Calculated properties

transition-state theory on r2SCAN+rVV10 run on dried a-SiO2 substrate with strained Si exposed at the surface and free OH at 1.4 groups/nm², reaction O-H* + Ge2H6 → O-GeH3* + GeH4, 1.45 nm² surface unit cell, gas-phase pressure of 10 Pa (remark: this method missed its lab check on sticking probabilities; one patch of a glass that a learned potential made; the slab has a lower form; with estimated vibrations) finished: log₁₀ of the net reaction rate per surface site (s⁻¹) at 150 °C, side reactions ignored = -21.2, log₁₀ of the net reaction rate per surface site (s⁻¹) at 250 °C, side reactions ignored = -17.3, log₁₀ of the net reaction rate per surface site (s⁻¹) at 350 °C, side reactions ignored = -14.6, log₁₀ of the net reaction rate per surface site (s⁻¹) at 450 °C, side reactions ignored = -12.7
transition-state theory on r2SCAN+rVV10 run on clean ruthenium (0001) surface, reaction [C2F3O2]* + Ru(EtCp)2 → EtCp* + [C2F3O2]Ru(EtCp)* (Ru(EtCp)2 = bis(ethylcyclopentadienyl)ruthenium) at a full inhibitor layer of CF3COOH (bound by CF3COOH → C2O2F3* + ½ H2; 6.3 per nm²), 1.57 nm² surface unit cell, gas-phase pressure of 10 Pa (remark: not checked against measurements; a structure isn't fully relaxed; a surface atom is drawn up, over an unknown barrier; from a constrained structure, not a true saddle; its electronic state is in doubt; the final products' energy is unknown; with estimated vibrations) finished: log₁₀ of the net reaction rate per surface site (s⁻¹) at 150 °C, side reactions ignored = -102.4, log₁₀ of the net reaction rate per surface site (s⁻¹) at 250 °C, side reactions ignored = -83.1, log₁₀ of the net reaction rate per surface site (s⁻¹) at 350 °C, side reactions ignored = -70.0